DFT results

Q: What does r2SCAN give for lithium zinc oxide (Li10Zn4O9) [P42/nmc]?
A: The mean Bader charge (Li) is 0.88 e, the mean Bader charge (Zn) is 1.22 e and the mean Bader charge (O) is -1.52 e.

Q: What does r2SCAN give for double perovskite Ba2MgMoO6?
A: The mean Bader charge (Ba) is 1.60 e, the mean Bader charge (Mg) is 1.77 e, the mean Bader charge (Mo) is 2.84 e and the mean Bader charge (O) is -1.30 e.

Q: What does r2SCAN give for sodium scandium neptunium sulfide (Na4Sc3NpS8) [R-3m]?
A: The mean Bader charge (Na) is 0.86 e, the mean Bader charge (Sc) is 1.88 e, the mean Bader charge (Np) is 1.88 e and the mean Bader charge (S) is -1.37 e.

Q: What does r2SCAN+rVV10 give for C12H13NO4 [P-1]?
A: The mean Bader charge (C) is 0.41 e, the mean Bader charge (H) is 0.10 e, the mean Bader charge (O) is -1.20 e and the mean Bader charge (N) is -1.33 e.

Task: estimate the r2SCAN+rVV10 result for Bi2AlTe2BrCl4 [C2/c].
Answer: mean Bader charge (Bi) 0.99 e, mean Bader charge (Al) 2.46 e, mean Bader charge (Te) -0.28 e, mean Bader charge (Br) -0.62 e and mean Bader charge (Cl) -0.82 e

Q: What does r2SCAN+U give for CaLaMnNbO6 [Pc]?
A: The mean Bader charge (Ca) is 1.61 e, the mean Bader charge (La) is 2.16 e, the mean Bader charge (Mn) is 1.49 e, the mean Bader charge (Nb) is 2.78 e and the mean Bader charge (O) is -1.34 e.

Q: What does r2SCAN+rVV10 give for palladium rhodium telluride (Pd3RhTe8) [C2/m]?
A: The mean Bader charge (Pd) is -0.17 e, the mean Bader charge (Rh) is -0.20 e and the mean Bader charge (Te) is 0.09 e.

Q: What does r2SCAN give for Sr2Au3Ga4Sn intermetallic [P-4m2]?
A: The mean Bader charge (Sr) is 1.42 e, the mean Bader charge (Au) is -1.17 e, the mean Bader charge (Ga) is 0.19 e and the mean Bader charge (Sn) is -0.07 e.

Q: What does r2SCAN give for NiCuBi [P4/nmm]?
A: The mean Bader charge (Ni) is -0.13 e, the mean Bader charge (Cu) is -0.03 e and the mean Bader charge (Bi) is 0.16 e.

Q: What does r2SCAN give for strontium nickel copper silicide (SrNiCuSi) [P-3m1]?
A: The mean Bader charge (Sr) is 1.35 e, the mean Bader charge (Ni) is -0.59 e, the mean Bader charge (Cu) is -0.41 e and the mean Bader charge (Si) is -0.34 e.

Task: estimate the r2SCAN result for scandium molybdenum phosphide (ScMo13P9) [P-6m2].
Answer: mean Bader charge (Sc) 1.59 e, mean Bader charge (Mo) 0.61 e and mean Bader charge (P) -1.06 e

Q: What does r2SCAN give for Rh2ZnIn intermetallic [Fm-3m]?
A: The mean Bader charge (Rh) is -0.59 e, the mean Bader charge (Zn) is 0.46 e and the mean Bader charge (In) is 0.73 e.

Q: What does r2SCAN+rVV10 give for C6H8Cl2N2O2Zn [Pc]?
A: The mean Bader charge (N) is -1.34 e, the mean Bader charge (H) is 0.13 e, the mean Bader charge (Zn) is 1.27 e, the mean Bader charge (C) is 0.71 e, the mean Bader charge (O) is -1.27 e and the mean Bader charge (Cl) is -0.69 e.

Q: What does r2SCAN give for Y2NiIrSi4 [Amm2]?
A: The mean Bader charge (Y) is 1.72 e, the mean Bader charge (Ni) is -1.01 e, the mean Bader charge (Ir) is -2.60 e and the mean Bader charge (Si) is 0.04 e.

Q: What does r2SCAN+rVV10 give for potassium strontium magnesium chloride (K2SrMgCl6) [P21/c]?
A: The mean Bader charge (K) is 0.87 e, the mean Bader charge (Sr) is 1.62 e, the mean Bader charge (Mg) is 1.75 e and the mean Bader charge (Cl) is -0.85 e.

Task: estimate the r2SCAN result for Ca5CuAg2 intermetallic [Pbam].
Answer: mean Bader charge (Ca) 1.26 e, mean Bader charge (Cu) -2.27 e and mean Bader charge (Ag) -2.01 e